Relaxed structures from a DFT study of N on S's site next to a vacancy of S in WS2 (P63/mmc); 2H polytype, at the measured lattice

They can include metastable forms, forms that only their symmetry keeps from distorting, and reference structures, such as a clean host or a free molecule. Many lattices were held, and may come from another functional. Learned potentials proposed many of the starting structures, and made any amorphous part.

A supercell with the defect (1 N, 46 S and 24 W atoms, charge -1), relaxed in r2SCAN:
71
Lattice="-9.459 5.4612 0 -9.459 -5.4612 0 3.153 0 12.323" pbc="T T T"
S -7.879 -4.557 1.5
S -12.607 -1.827 1.498
S -9.456 -1.828 1.498
S -6.297 -1.827 1.497
S -3.142 -1.83 1.497
S -14.179 0.907 1.498
S -11.035 0.907 1.498
S -7.88 0.906 1.497
S -4.721 0.902 1.499
S -1.572 0.899 1.502
S -9.459 3.637 1.501
S -6.302 3.637 1.498
W -9.454 -3.648 3.066
W -6.299 -3.648 3.063
W -14.182 -0.916 3.063
W -11.031 -0.916 3.062
W -7.876 -0.918 3.06
W -4.721 -0.919 3.064
W -1.573 -0.918 3.07
W -12.606 1.815 3.067
W -9.455 1.814 3.064
W -6.299 1.813 3.061
W -3.147 1.813 3.066
W -7.878 4.544 3.064
S -7.876 -4.556 4.629
S -12.607 -1.826 4.629
S -9.454 -1.824 4.629
S -6.301 -1.825 4.628
S -3.149 -1.827 4.635
S -14.184 0.904 4.63
S -11.032 0.902 4.629
S -7.875 0.902 4.625
S -4.725 0.904 4.63
S -1.573 0.906 4.633
S -9.453 3.636 4.629
S -6.3 3.634 4.628
S -9.481 1.831 7.523
S -7.909 4.549 7.617
S -9.445 -3.64 7.697
S -6.326 -3.632 7.693
S -14.208 -0.922 7.701
S -11.048 -0.9 7.718
S -7.879 -0.9 7.707
S -4.726 -0.895 7.725
S -1.567 -0.914 7.686
S -12.613 1.825 7.711
S -6.305 1.847 7.696
S -3.157 1.827 7.731
W -7.871 -4.619 9.215
W -10.964 0.971 9.237
W -7.96 0.984 9.211
W -9.418 3.557 9.18
W -6.389 3.698 9.221
W -12.629 -1.808 9.284
W -9.456 -1.814 9.267
W -6.311 -1.813 9.278
W -3.141 -1.815 9.274
W -14.211 0.91 9.259
W -4.742 0.927 9.288
W -1.546 0.908 9.263
N -9.434 1.883 10.25
S -9.409 -3.693 10.813
S -6.342 -3.691 10.824
S -1.459 -0.952 10.793
S -14.272 -0.9 10.816
S -11.017 -0.857 10.824
S -4.729 -0.904 10.842
S -7.907 -0.837 10.812
S -12.577 1.817 10.82
S -3.14 1.821 10.842
S -6.417 1.901 10.805

A supercell with the defect (1 N, 46 S and 24 W atoms, charge -1), relaxed in HSE06:
71
Lattice="-9.459 5.4612 0 -9.459 -5.4612 0 3.153 0 12.323" pbc="T T T"
S -7.879 -4.558 1.51
S -12.607 -1.827 1.508
S -9.456 -1.828 1.509
S -6.298 -1.828 1.508
S -3.143 -1.829 1.507
S -14.18 0.906 1.508
S -11.034 0.907 1.508
S -7.88 0.905 1.508
S -4.722 0.902 1.509
S -1.572 0.899 1.512
S -9.459 3.636 1.511
S -6.302 3.636 1.509
W -9.454 -3.648 3.063
W -6.3 -3.648 3.061
W -14.183 -0.916 3.061
W -11.031 -0.916 3.061
W -7.877 -0.918 3.059
W -4.721 -0.919 3.062
W -1.573 -0.918 3.067
W -12.607 1.814 3.064
W -9.455 1.814 3.063
W -6.3 1.813 3.059
W -3.147 1.813 3.063
W -7.878 4.544 3.062
S -7.877 -4.557 4.615
S -12.607 -1.826 4.615
S -9.454 -1.825 4.615
S -6.301 -1.826 4.614
S -3.149 -1.827 4.62
S -14.184 0.904 4.616
S -11.032 0.902 4.615
S -7.876 0.902 4.612
S -4.725 0.903 4.615
S -1.573 0.905 4.618
S -9.453 3.636 4.615
S -6.301 3.634 4.614
S -9.482 1.834 7.537
S -7.912 4.546 7.64
S -9.442 -3.64 7.71
S -6.329 -3.633 7.707
S -14.21 -0.924 7.714
S -11.047 -0.898 7.731
S -7.88 -0.897 7.72
S -4.726 -0.895 7.736
S -1.564 -0.916 7.701
S -12.611 1.825 7.723
S -6.305 1.849 7.709
S -3.156 1.828 7.743
W -7.871 -4.616 9.22
W -10.962 0.972 9.238
W -7.96 0.986 9.213
W -9.422 3.551 9.188
W -6.385 3.697 9.226
W -12.63 -1.808 9.284
W -9.456 -1.814 9.268
W -6.31 -1.812 9.278
W -3.142 -1.816 9.274
W -14.211 0.909 9.259
W -4.741 0.925 9.288
W -1.545 0.911 9.263
N -9.432 1.883 10.242
S -9.411 -3.689 10.803
S -6.339 -3.689 10.813
S -14.269 -0.898 10.806
S -11.018 -0.857 10.812
S -4.728 -0.905 10.83
S -1.467 -0.948 10.782
S -7.906 -0.836 10.8
S -12.578 1.816 10.808
S -3.139 1.822 10.829
S -6.411 1.895 10.794

A supercell with the defect (1 N, 46 S and 24 W atoms, charge -1), relaxed in PBEsol:
71
Lattice="-9.459 5.4612 0 -9.459 -5.4612 0 3.153 0 12.323" pbc="T T T"
S -7.878 -4.561 1.502
S -12.606 -1.83 1.5
S -9.455 -1.831 1.5
S -6.296 -1.831 1.499
S -3.142 -1.831 1.504
S -14.179 0.903 1.502
S -11.032 0.905 1.502
S -7.879 0.903 1.499
S -4.72 0.898 1.501
S -1.571 0.897 1.506
S -9.457 3.632 1.506
S -6.301 3.633 1.501
W -9.452 -3.651 3.069
W -6.299 -3.652 3.067
W -14.182 -0.92 3.066
W -11.029 -0.919 3.066
W -7.875 -0.921 3.062
W -4.721 -0.922 3.068
W -1.571 -0.921 3.074
W -12.605 1.811 3.071
W -9.453 1.811 3.07
W -6.298 1.81 3.064
W -3.146 1.811 3.068
W -7.877 4.541 3.068
S -7.876 -4.56 4.634
S -12.605 -1.828 4.633
S -9.452 -1.827 4.632
S -6.301 -1.829 4.632
S -3.149 -1.83 4.64
S -14.183 0.9 4.634
S -11.03 0.899 4.635
S -7.874 0.898 4.63
S -4.724 0.901 4.633
S -1.572 0.904 4.637
S -9.451 3.633 4.636
S -6.299 3.631 4.632
S -9.485 1.834 7.518
S -7.91 4.551 7.621
S -9.445 -3.636 7.692
S -6.328 -3.628 7.687
S -14.207 -0.92 7.697
S -11.049 -0.896 7.714
S -7.88 -0.897 7.703
S -4.727 -0.891 7.719
S -1.57 -0.912 7.681
S -12.615 1.828 7.707
S -3.158 1.832 7.727
S -6.303 1.851 7.691
W -7.872 -4.608 9.213
W -10.967 0.972 9.234
W -7.958 0.988 9.206
W -9.424 3.559 9.177
W -6.382 3.698 9.22
W -12.629 -1.804 9.281
W -9.459 -1.812 9.263
W -6.311 -1.81 9.273
W -3.144 -1.811 9.27
W -14.215 0.914 9.255
W -4.741 0.929 9.284
W -1.548 0.912 9.258
N -9.437 1.883 10.24
S -9.412 -3.685 10.809
S -6.342 -3.684 10.821
S -14.268 -0.896 10.813
S -11.019 -0.855 10.821
S -4.73 -0.901 10.838
S -1.468 -0.945 10.787
S -7.906 -0.834 10.806
S -12.584 1.819 10.815
S -3.139 1.824 10.838
S -6.408 1.896 10.799

A supercell with the defect (1 N, 46 S and 24 W atoms, charge -1), relaxed in RPBE:
71
Lattice="-9.459 5.4612 0 -9.459 -5.4612 0 3.153 0 12.323" pbc="T T T"
S -7.878 -4.56 1.481
S -12.607 -1.83 1.479
S -9.455 -1.831 1.48
S -6.297 -1.83 1.478
S -3.141 -1.832 1.473
S -14.179 0.904 1.477
S -11.034 0.905 1.477
S -7.879 0.903 1.478
S -4.721 0.899 1.48
S -1.572 0.896 1.481
S -9.46 3.634 1.479
S -6.301 3.634 1.48
W -9.454 -3.651 3.063
W -6.299 -3.651 3.061
W -14.182 -0.918 3.061
W -11.03 -0.918 3.06
W -7.876 -0.921 3.058
W -4.72 -0.922 3.06
W -1.573 -0.921 3.065
W -12.606 1.813 3.062
W -9.455 1.812 3.061
W -6.299 1.811 3.059
W -3.147 1.811 3.063
W -7.878 4.541 3.061
S -7.876 -4.559 4.643
S -12.606 -1.828 4.644
S -9.454 -1.827 4.644
S -6.3 -1.828 4.643
S -3.149 -1.83 4.648
S -14.183 0.902 4.644
S -11.032 0.9 4.643
S -7.876 0.9 4.64
S -4.724 0.9 4.644
S -1.572 0.902 4.647
S -9.454 3.634 4.643
S -6.3 3.632 4.642
S -9.482 1.834 7.518
S -7.908 4.551 7.599
S -9.447 -3.637 7.682
S -6.326 -3.629 7.678
S -14.205 -0.919 7.687
S -11.048 -0.897 7.706
S -7.88 -0.898 7.695
S -4.727 -0.892 7.712
S -1.569 -0.912 7.673
S -12.613 1.828 7.699
S -6.304 1.848 7.682
S -3.158 1.83 7.717
W -7.873 -4.616 9.216
W -10.967 0.972 9.244
W -7.957 0.986 9.217
W -9.417 3.566 9.185
W -6.387 3.7 9.222
W -12.629 -1.805 9.288
W -9.458 -1.814 9.271
W -6.311 -1.812 9.282
W -3.142 -1.811 9.279
W -14.212 0.914 9.262
W -4.743 0.931 9.292
W -1.548 0.91 9.266
N -9.434 1.888 10.277
S -9.409 -3.693 10.832
S -6.346 -3.691 10.843
S -14.274 -0.897 10.834
S -11.019 -0.856 10.845
S -1.459 -0.948 10.815
S -7.906 -0.837 10.832
S -12.581 1.819 10.84
S -6.414 1.905 10.825
S -4.73 -0.901 10.862
S -3.14 1.824 10.861
